With HISS, we obtain for a two-dimensional structure of WSSe in Pnma (3 layers) (remark: doubtful) an electron effective mass of 0.54 electron masses.